DFT results

When tetragonal barium zinc silicide BaZn2Si2 in I4/mmm, #139 is calculated with DFT (r2SCAN), the E_f is -0.4 eV atom⁻¹. When monoclinic NbCo3Rh6 intermetallic in C2/m, #12 is calculated with DFT (r2SCAN), the E_f is -0.1 eV atom⁻¹. When orthorhombic calcium nickel silicide Ca2NiSi2 in Cmcm, #63 is calculated with DFT (r2SCAN), the E_f is -0.6 eV atom⁻¹. When cubic lanthanum platinum antimonide LaPtSb in F-43m, #216 (spin-unpolarized) is calculated with DFT (r2SCAN), the E_f is -1.3 eV atom⁻¹. When hexagonal cobalt osmium silicide Co3Os2Si in P63/mmc, #194 is calculated with DFT (r2SCAN), the E_f is 0.0 eV atom⁻¹. When Li4AgI5 in I-4 is calculated with r2SCAN+rVV10, the E_f is -1.1 eV atom⁻¹. We ran DFT (PBE) on orthorhombic Ta3SiB4 in Pmmm, #47 and found that its E_f is -0.5 eV atom⁻¹. When SbO2F in C2/m is calculated with r2SCAN+rVV10, the E_f is -1.7 eV atom⁻¹. We ran DFT (r2SCAN) on monoclinic CuNiO5S in C2/c, #15 and found that its E_f is -1.2 eV atom⁻¹. We ran DFT (PBE) on rhombohedral lithium lead fluoride LiPbF3 in R3c, #161 and found that its E_f is -2.6 eV atom⁻¹. When monoclinic palladium chloride Pd5Cl14 in C2, #5 is calculated with r2SCAN+rVV10, the E_f is -0.6 eV atom⁻¹. When rhombohedral lead yttrium fluoride Pb4Y3F17 in R-3, #148 is calculated with r2SCANh, the E_f is -3.6 eV atom⁻¹.